{"compound": "Sc2GeSb2Te7", "space_group": "P-3m1", "system": "Br substituting for Te (next to 3 Sc), 1 in 21", "method": "rVV10", "remark": "doubtful", "total spin moment per cell [μ_B]": 0.994, "maximum local spin moment [μ_B]": 0.203}
{"compound": "Ca3GeS4", "space_group": "Pmm2, no. 25", "system": "P substituting for S (P(S)) (next to 2 Ca and 4 Ge), 1 in 16", "method": "LDA", "remark": "doubtful: it includes the strain energy of another functional's geometry", "substitutional energy [eV]": 1.9}
{"compound": "Sc3HfCu2", "space_group": "P4/mmm, no. 123", "system": "(110) slab, 9.0 Å film", "method": "r²SCAN", "specific surface energy [J/m²]": 1.4}
{"compound": "LaCu7O12", "space_group": "Im-3, no. 204", "system": "neutral O-site vacancy (V(O)), 40-atom cell, from the pure elements", "method": "r²SCAN", "defect formation energy [eV]": 1.2}
{"compound": "CrNi5", "space_group": "P-62m", "method": "r²SCAN", "remark": "doubtful", "elastic stiffness c44 [GPa]": 69.35, "VRH Poisson's ratio": 0.310, "longitudinal acoustic velocity (polycrystalline average) [km/s]": 6.028, "polycrystalline transverse sound velocity [km/s]": 3.166, "elastic Debye temperature θD [K]": 475.4}
{"compound": "Mg4LaIr2", "space_group": "P42/mnm", "system": "(100) surface, 12.6 Å film", "method": "r²SCAN", "vacuum work function [eV]": 3.8}
{"compound": "In2AlAs3", "space_group": "Cmc2_1, no. 36", "method": "PBEsol", "formation energy [eV atom⁻¹]": -0.3}
{"compound": "chalcopyrite ZnGeSb2", "space_group": "I-42d", "system": "Te substituting for Sb, 1 in 16", "method": "LDA", "remark": "doubtful: it includes the strain energy of another functional's geometry", "substitutional energy [eV]": 0.2}